Simulation summary

With revTPSS, we obtain for Pt4AgTi3Cu2 [Pmmm] (remark: doubtful: it includes the strain energy of another functional's geometry) an energy relative to the composition-weighted average of Pt4AgCu5 and Pt4AgTi5 in their Pmmm forms of -91.93 meV atom⁻¹.